Computed values

compound, space group, system, functional, energy relative to the unstrained cell [meV/atom], "mean in-plane stress, positive in tension [GPa]"
InGa2N3, P3m1, "+2% biaxial strain in the (0001) plane, other dimensions held", PET-OMat-S (machine-learned potential), 11.11, 6.430
2H-WSe2, P63/mmc, -0.75% biaxial strain in the (0001) plane, PET-MAD-S 1.6+D3(BJ) (machine-learned potential), 1.651, -1.718